Calculated properties

Compound & Symmetry & Case & Method & Remark & Result \\
\hline
monoclinic P21/c ZrO$_2$ with 6.25% cation-site In doping and 1.56% of O sites vacant for charge compensation & - & clamped to the polar phase's (111) plane at +2% biaxial strain, in its own lowest orientation, one quasi-random Zr30In2O63 cell & LDA & not checked against measurements & energy referenced to the polar Pca21 film -9.7 meV per formula unit \\
Ru(0001), with a quarter layer of O in hcp hollows (2×2) & - & C atom (bonded to 3 H and Hf) of intact adsorbed Hf(MeCp)2Me(OMe), coverage 0.57 per nm² & r2SCAN ΔSCF on r2SCAN+rVV10 geometries & not checked against measurements; at best metastable, as a reacted form is lower & core-level C 1s binding-energy shift (relative to C bonded to 3 H and Hf in gaseous Hf(MeCp)2Me(OMe), after adding the adsorbate-free surface's work function) -0.40 eV; initial-state part of the C 1s shift (relative to C bonded to 3 H and Hf in gaseous Hf(MeCp)2Me(OMe), after adding the adsorbate-free surface's work function) 2.00 eV; final-state (screening) part of the C 1s shift (relative to C bonded to 3 H and Hf in gaseous Hf(MeCp)2Me(OMe), after adding the adsorbate-free surface's work function) -2.40 eV \\
SiH2OC(CH3)(CHC(CH3)(O)) adsorbed on Ir(100) & - & - & rev-vdW-DF2 & - & nearest surface Ir distance from adsorbate C 2.10 Å; nearest surface Ir distance from adsorbate O 2.00 Å; nearest surface Ir distance from adsorbate Si 2.35 Å; maximum C–C bond distance in the adsorbate 1.52 Å; largest C-O bond length inside the adsorbate 1.42 Å; length of the O–Si bond in the adsorbed state 1.78 Å \\
amorphous ternary oxide containing indium and gallium in a mole ratio of 2 to 1 & - & O atom (bonded to 1 In and 2 Ga; 2.96 Å from the defect) at an O vacancy holding one H (charge +1; as H on metal; the missing O was bonded to 1 In and 2 Ga; nearest metals Ga at 1.8 Å, Ga at 2.0 Å, In at 2.6 Å, In at 3.3 Å and In at 3.3 Å) & r²SCAN & not checked against measurements; a learned potential made the glass; without the cell's charged background, about 0.2 eV higher per unit of positive charge; with the core hole its sign may differ & initial-state O 1s core-level binding energy shift relative to the O average in the defect-free film -0.24 eV; initial-state O 1s core-level binding energy shift relative to the same atom in the defect-free structure 0.11 eV \\
diffusion of the interstitial O along the Σ5 (310)[001] symmetric tilt grain boundary in CsCl-type RhAl & - & - & RPBE & not checked against measurements & migration barrier along [001] 0.95 eV; migration barrier along [1-30] 3.09 eV; lowest-direction migration energy relative to bulk 0.58 eV; migration barrier in the easiest direction minus the bulk's, plus the segregation energy -1.99 eV \\
alpha-Al2O3 & R-3c & Zr on Al's site next to interstitial H, charge -1, spin 1/2, about C1 symmetry, nucleus: Al with 6 O at 1.85 to 2.01 Å, 3.44 Å from the atom with the most spin & r2SCAN on HSE06 geometries & - & ²⁷Al C$_Q$ -5.41 MHz; Voronoi atomic spin population ρ 0.003 electrons \\
cuprite cuprous oxide & - & nitrogen–hydrogen complex (N$_{\mathrm{O}}$–H$_{\mathrm{i}}$), charge 0, Cs symmetry, local vibrational mode: the 4th highest of 5, in a phonon gap & r²SCAN & the structure may be metastable in r2SCAN & angle of the mode eigenvector to a ⟨110⟩ axis at the defect's nitrogen atom 2 ° \\
the aqueous cleavage of the In-O bond of InF2(H2O)-OIn(OH)2(H2O) (a cluster model of In2O3) by HF with H3O⁺ & - & 3 further explicit waters, etchant at 1 mol/L, its parts already together, a path on which the metal first binds the new group & r2SCAN-D4/SMD//B3LYP-D4 & this method missed its lab check; the change with temperature is unreliable; the metal has fewer neighbors than in many solids, so may react far more easily than its film; the metal may hold too few waters; ωB97M-V's barriers on metals are below measured ones; forms with a further bridge, which can be much lower, were left out & decadic logarithm of the Eyring–Polanyi rate per bond in s⁻¹ at 80 °C with the pre-formed etchant complex at 1 mol dm⁻³ 5.8 \\